DFT results

formula & space group & method & result \\
\hline
PtGeS & Pca21 & r²SCAN & density 9.70 g/cm³; energy above competing phases -213 meV/atom; cohesive energy 4.85 eV/atom \\
CoFeTa4O12 & Cmmm & r2SCAN+U & density 8.23 g/cm³; energy above competing phases 0 meV/atom \\